Calculated properties

Q: What does r2SCAN give for Mg on Al's site in NiAl [Pm-3m] (rich limits set by the pure elements or spontaneous vacancies, ignoring other compounds) (remark: not checked against measurements)?
A: The Mg impurity formation energy in the Ni-rich limit, referenced to bulk Mg is -0.29 eV and the Mg impurity formation energy in the Al-rich limit, referenced to bulk Mg is 0.77 eV.

Q: What does r2SCAN give for one F atom captured by the Ta monovacancy in Ta2N [P-31m, no. 162] (F with 3 Ta and 3 N neighbors, including Ta vacancy formation, chemical potentials from gaseous F2 for F and the pure element for Ta) (remark: not checked against measurements)?
A: The E_sol (no ZPE) is -0.48 eV and the ZPE-corrected solution energy is -0.45 eV.